Simulation summary

3C-SiC (F-43m, #216), P(Si)–V(C), 3C polytype, charge +2, spin 1/2, about C3v symmetry, nucleus: C with 4 Si at 1.88 to 1.89 Å, 4.68 Å from the atom with the most spin, mean of 3 alike by HSE06 -> isotropic ¹³C hyperfine coupling a 5.07 MHz, axial ¹³C hyperfine coupling b (A∥ = a + 2b) 1.40 MHz, net spin on the atom (in its Voronoi cell) 0.012 electrons, net s spin on the atom (in its PAW sphere) 0.001 electrons, net p spin on the atom (in its PAW sphere) 0.007 electrons
the aqueous equilibrium [Zn(C2H3O2)2(H2O)4] + C2H3O2⁻ ⇌ [Zn(C2H3O2)3(H2O)3]⁻ + H2O, ligand, in any protonation state: acetate by PBE0-D3(BJ)/SMD//B3LYP-D4 with 12 explicit outer waters (remark: the same calculation in ωB97M-V/SMD missed its lab check; the method's mean absolute error on like measurements is 3.3 log units) -> log10 of the binding constant at 25 °C 0.2
amorphous indium-gallium oxide (1:1 In:Ga), In atom (with a share of the trapped electrons; neighbours O at 2.07, 2.18, 2.28 and 2.38 Å; nearest metal Ga at 2.72 Å; 1.48 Å from the defect) at an O vacancy holding one H (charge -1; as H on metal; the missing O was bonded to 1 In and 3 Ga; nearest metals In at 1.5 Å, Ga at 1.7 Å, Ga at 2.1 Å, Ga at 2.7 Å and Ga at 3.0 Å) by LAK on r2SCAN geometries (remark: such values missed their lab check, which had only other elements; a learned potential made the glass; metals trap two of the electrons, and in HSE06 such forms are almost never as stable as charge +1; includes a lasting rearrangement of the glass) -> quadrupole coupling C_Q of ¹¹⁵In -417 MHz, field-gradient asymmetry η 0.67
β-Si3N4(0001) surface with 6.0 NH2/nm² and 6.0 NH/nm², reaction N-H* + B(OiPr)3 → N-B(OiPr)2* + iPrOH (first ligand exchange), slab area 1.50 nm² per cell by HSE06-D3(BJ)//r2SCAN+rVV10 with a ωB97M-V cluster correction (remark: r2SCAN+rVV10 missed its lab check on barriers; a higher saddle may lie on the way) -> activation barrier (from the adsorbed state) 1.51 eV, transition-state energy (relative to the separated reactants) 0.70 eV, reverse barrier (from the adsorbed products) 1.26 eV, overall barrier (largest rise from any state to a later one, desorption included) 1.51 eV